Simulation summary

[DFT (r2SCAN)] AgAlTe2 (No. 166), neutral tellurium-site vacancy, simulation box of 52 atoms (remark: doubtful): electronic density of states near the Fermi level (within about 0.4 eV) = 0.163 states/eV per atom
[AM05] Ti2CoAl3 (Pmm2), Ga substituting for Al (site 5 of 6), 16.7% Ga: electronic density of states near the Fermi level (within about 0.4 eV) = 0.815 states/eV per atom, spin polarisation near the Fermi level = -1.46 %, total magnetization of the cell = 1.149 μ_B, maximum atom-resolved spin moment = 0.779 μ_B
[DFT (r2SCAN)] Na2CdPb (No. 216), neutral cadmium-site vacancy, simulation box of 32 atoms: electronic density of states near the Fermi level (within about 0.4 eV) = 0.210 states/eV per atom
[DFT (PBE)] HfSiO (No. 129), nitrogen-on-oxygen substitution, sublattice concentration 1/8: electronic density of states near the Fermi level (within about 0.4 eV) = 0.151 states/eV per atom